Crystal; Space group; Functional; Result
LaPd2Cu3; Cmmm; r2SCAN; "bare plasma frequency ω_pl 4.53 eV; root-mean-square Fermi velocity 6.39 ×10⁵ m/s; figure of merit ρ_0λ 16.0 ×10⁻¹⁶ Ω m²; plasma frequency along the direction where it is lowest 3.27 eV; ω_p,max 6.01 eV; resistivity × MFP along the best axis 9.75 ×10⁻¹⁶ Ω m²"
IrKS₂; R-3m; r2SCAN with spin–orbit coupling; "SOC-induced valence-band spin splitting 0.00 meV; k-linear spin-splitting coefficient of the valence band 0.00 eV Å; energy separation of the spin-split conduction bands 0.00 meV; spin-splitting parameter α of the conduction band 0.00 eV Å"
Au₂BaAs₄; Fddd; r2SCAN+rVV10; "energy above hull (E_hull) 0.0 meV atom⁻¹; atomization energy per atom 3.66 eV atom⁻¹; density ρ 7.91 g/cc; DFT+SOC formation energy -0.494 eV atom⁻¹"
BaGa12O19; P63mc; r2SCAN; "energy above hull (E_hull) 0.0 meV atom⁻¹; atomization energy per atom 4.99 eV atom⁻¹; density ρ 6.31 g/cc"
Ga₅PdHf; P4/mmm; r2SCAN; "electron occupation of the 5d subshell per hafnium atom 3.3; Hf 5d-band center vs. E_F (occupied states) -3.27 eV; electron occupation of the 4d subshell per palladium atom 9.2; Pd 4d-band center vs. E_F (occupied states) -4.66 eV; electron occupation of the 4s subshell per gallium atom 1.1; Ga 4s-band center vs. E_F (occupied states) -7.05 eV"
shandite-type Pb₂Rh₃Se₂; -; r2SCAN; N(E_F) 0.41 per eV per atom
hatchite (PbAgTlAs₂S₅); -; r2SCAN+rVV10; "d_NN(As–S) 2.24 angstrom; d_NN(Ag–S) 2.49 angstrom; d_NN(Pb–S) 2.82 angstrom; d_NN(Tl–S) 3.01 angstrom"
MnCrSb₂; P-3m1; r2SCAN; "saturation magnetic polarisation J_s 0.95 T; spin polarization ratio at the Fermi level 64 %"